Computed values

Task: estimate the r2SCAN+rVV10 result for glassy Ga14Ge14Se72 (remark: a learned potential made the glass).
Answer: density 4.361 g/cc, tensile modulus 17.9 GPa, mean coordination number 2.68, mean bond length ⟨d⟩ 2.395 Å and formation energy E_f -0.265 eV atom⁻¹

Task: estimate the r2SCAN+rVV10 result for amorphous Si77Y23 oxynitride with 59% N (remark: a learned potential made the glass).
Answer: density 3.484 g/cc, tensile modulus 147 GPa, mean cationic coordination number ⟨CN⟩ 4.56, mean bond length ⟨d⟩ 1.931 Å and formation energy E_f -2.01 eV atom⁻¹

Task: estimate the r²SCAN result for melt-quenched amorphous Fe58Nb16Si16B10 (remark: a learned potential made the glass).
Answer: density 7.168 g/cc, mean coordination number 12.1, mean bond length ⟨d⟩ 2.591 Å and formation energy E_f -0.0680 eV atom⁻¹

Q: What does r2SCAN+rVV10 give for glassy 83.7SiO2–7Na2O–4.7B2O3–4.7P2O5 (mol%) (remark: a learned potential made the glass)?
A: The density is 2.248 g/cc, the tensile modulus is 58.4 GPa, the mean cationic coordination number ⟨CN⟩ is 4.07, the mean bond length ⟨d⟩ is 1.724 Å and the formation energy E_f is -2.82 eV atom⁻¹.

Task: estimate the r2SCAN+rVV10 result for glassy As12Ge11Se77 (remark: a learned potential made the glass).
Answer: density 4.287 g/cc, tensile modulus 13.7 GPa, mean coordination number 2.34, mean bond length ⟨d⟩ 2.389 Å and formation energy E_f -0.0481 eV atom⁻¹

Task: estimate the r2SCAN+rVV10 result for glassy 82.1HfO2–12.6ZrO2–5.3Ta2O5 (mol%) (remark: a learned potential made the glass).
Answer: density 8.875 g/cc, tensile modulus 151 GPa, mean cationic coordination number ⟨CN⟩ 6.43, mean bond length ⟨d⟩ 2.103 Å and formation energy E_f -3.64 eV atom⁻¹

Q: What does r²SCAN give for melt-quenched amorphous B32Ti30Ta23W15 (remark: a learned potential made the glass)?
A: The density is 10.56 g/cc, the mean coordination number is 11.7, the mean bond length ⟨d⟩ is 2.671 Å and the formation energy E_f is -0.208 eV atom⁻¹.

Task: estimate the r2SCAN+rVV10 result for glassy Sb27Si19Se54 (remark: a learned potential made the glass).
Answer: density 4.280 g/cc, tensile modulus 15.5 GPa, mean coordination number 2.67, mean bond length ⟨d⟩ 2.491 Å and formation energy E_f -0.249 eV atom⁻¹

Q: What does r2SCAN+rVV10 give for glassy 83SnO2-8.8Ga2O3-8.2In2O3 (mol%) (remark: a learned potential made the glass)?
A: The density is 6.472 g/cc, the tensile modulus is 128 GPa, the mean cationic coordination number ⟨CN⟩ is 5.68, the mean bond length ⟨d⟩ is 2.062 Å and the formation energy E_f is -1.78 eV atom⁻¹.

Q: What does r2SCAN+rVV10 give for glassy As5S50Te45 (remark: a learned potential made the glass)?
A: The density is 4.207 g/cc, the tensile modulus is 15.9 GPa, the mean coordination number is 2.15, the mean bond length ⟨d⟩ is 2.466 Å and the formation energy E_f is 0.114 eV atom⁻¹.

Q: What does r2SCAN+rVV10 give for glassy Si13Ge5Se82 (remark: a learned potential made the glass)?
A: The density is 3.891 g/cc, the tensile modulus is 12.1 GPa, the mean coordination number is 2.36, the mean bond length ⟨d⟩ is 2.335 Å and the formation energy E_f is -0.155 eV atom⁻¹.

Task: estimate the r2SCAN+rVV10 result for glassy Ge17In12Te71 (remark: a learned potential made the glass).
Answer: density 5.598 g/cc, tensile modulus 21.8 GPa, mean coordination number 2.89, mean bond length ⟨d⟩ 2.782 Å and formation energy E_f -0.0459 eV atom⁻¹

Task: estimate the r2SCAN+rVV10 result for amorphous Si62Mg38 oxynitride with 55% N (remark: a learned potential made the glass).
Answer: density 2.913 g/cc, tensile modulus 159 GPa, mean cationic coordination number ⟨CN⟩ 4.21, mean bond length ⟨d⟩ 1.858 Å and formation energy E_f -1.93 eV atom⁻¹

Task: estimate the r2SCAN+rVV10 result for glassy Sb45Se55 (remark: a learned potential made the glass).
Answer: density 5.269 g/cc, tensile modulus 19.0 GPa, mean coordination number 2.57, mean bond length ⟨d⟩ 2.669 Å and formation energy E_f -0.155 eV atom⁻¹

Q: What does r2SCAN+rVV10 give for amorphous Si50As20Te30 (remark: a learned potential made the glass)?
A: The density is 3.992 g/cc, the tensile modulus is 39.5 GPa, the mean coordination number is 3.21, the mean bond length ⟨d⟩ is 2.448 Å and the formation energy E_f is 0.0818 eV atom⁻¹.

Q: What does r2SCAN+rVV10 give for glassy Si0.84Mg0.16O0.754N0.724 (remark: a learned potential made the glass)?
A: The density is 2.821 g/cc, the tensile modulus is 155 GPa, the mean cationic coordination number ⟨CN⟩ is 4.10, the mean bond length ⟨d⟩ is 1.765 Å and the formation energy E_f is -1.96 eV atom⁻¹.